Calculated properties

Compound & Symmetry & Case & Theory & Remark & Theoretical E$_{LUMO}$ − E$_{HOMO}$ [eV] \\
\hline
α-beryllium monoxide & - & Ru-for-Be substitution (Ru$_{Be}$), Ru doping level: 25% & DD-r2SCANH & - & 3.006 \\
triclinic Ba₂LaRuO₆ & P1̄ & neutral oxygen vacancy (site 2 of 3), 30-atom cell & DFT-PBEsol & not the ground state & 0.000 \\